Simulation summary

Within rVV10, a neutral Se vacancy (site 1 of 3) in trigonal Hf4S5Se3 [P3m1, trigonal] (cell size N_atoms = 36) (remark: doubtful: the moment doesn't fit the electron count, so bands are partly filled on this k-mesh) is found to have a net spin moment of the cell of 1.456 μB and a largest spin moment on one atom of 0.198 μB. Within HSE06 hybrid DFT, a neutral Si antisite on the Ge site (site 3 of 6) in rhombohedral Ge3Si [R3m, rhombohedral] (cell size N_atoms = 72) is found to have a theoretical widest gap near the Fermi level of 1.144 eV and a theoretical gap between filled and empty levels of 1.144 eV. A two-dimensional crystal of monoclinic MgCd2Cl6 [C2/m, monoclinic] (1 ML) was studied in HSE06+D3, where its theoretical band gap equals 5.61 eV. Within HSE06 hybrid DFT, the (10-11) face of α-quartz GeO2 [P3_121, trigonal] (film 10.3 angstroms in thickness) is found to have an ionization energy of 8.60 eV. Within r2SCAN meta-GGA, substitutional Al on the Pb site in monoclinic Sr2CaPbSe4 [P2/m, monoclinic] (on 1 of 4 sublattice sites) is found to have a net spin moment of the cell of 1 μB and a largest spin moment on one atom of 0.436 μB. Within r2SCAN+SOC, the (10-10) face of trigonal SrAu2AgZn2 [P-3m1, trigonal] (film 3.9 angstroms in thickness) (remark: doubtful) is found to have a work function of 4.42 eV. A neutral Hf vacancy in HfTiGe [P4/nmm] (24-atom cell) was studied in HSE06 hybrid DFT, where its density of states within about 0.4 eV of the Fermi level equals 0.655 states/eV per atom. Within GGA-PBEsol, a neutral Pt antisite on the Mo site in tetragonal MoPt3 [P4/mmm, tetragonal] (supercell size: 36 atoms, chemical potential limit: Mo-rich) (remark: doubtful) is found to have a formation energy of 1.10 eV. Within GGA-PBEsol, La2RhPt3Si4 [C222] is found to have a lattice constant a of 5.932 Å, a lattice constant b of 5.989 Å and a lattice constant c of 9.938 Å. Cl substituting for O (site 1 of 2) in ScGe2TaO8 [I-4m2] (1 in 32) was studied in r2SCAN meta-GGA, where its net spin moment of the cell equals 1 μB and its largest spin moment on one atom equals 0.128 μB. tetragonal MgLa2Y [I-4m2, tetragonal] was studied in r2SCAN meta-GGA, where its formation energy equals 0.01 eV per atom. Within GGA-PBEsol, the (001) surface of Te [Pm-3m] (6.5 Å film) is found to have a surface energy of 0.30 J/m².